Simulation summary

* normal In-O bond near the interface of a-Al$_{2}$O$_{3}$ on a-In$_{3}$GaZn$_{2}$O$_{8}$, 1.7 Å into the amorphous In3GaZn2O8 from interface 1, total charge 0, reaction: In-O + H2 → In-H + H-O: r²SCAN+rVV10 (remark: one path at one site in one model; may include a change elsewhere in the stack; the end is hardly a minimum; not checked against measurements) energy of the final state with respect to the neutral site plus free H$_{2}$ 1.25 eV
* hydroxylated α-Al$_{2}$O$_{3}$(0001) surface with 15.3 bridging OH groups per nm², band of the bend of OH bonded to two Al (the 2nd highest in wavenumber of 3 such; 2 modes per cell) at the reacting site before the step O-H* + O-HfCl3* → (O)2HfCl2* + HCl (earlier: HfCl4 binds at O-H and loses Cl as HCl), 1.4 nm² supercell: rev-vdW-DF2 (remark: not checked against measurements) infrared intensity I$_{⊥}$ (per cell, field perpendicular to the surface plane) 56 km/mol
* reaction RuF4* → RuF3* + F* on Al-terminated RuAl(100) precovered with 5.6 CH3 per nm², 1.07 nm² surface supercell: optB88-vdW//rev-vdW-DF2 (remark: this method puts whole depositions too far uphill; the layer rearranges into a higher form than its reference, and a lower one may exist) surface reaction energy ΔE, each adsorbate in its own cell -1.23 eV
* gas-phase dissociation ScCl2(OiPr) → ScCl(OiPr) + Cl: B2GP-PLYP-D3(BJ)//ωB97X-D3(BJ) (remark: not checked against measurements) BDE(0 K) 5.27 eV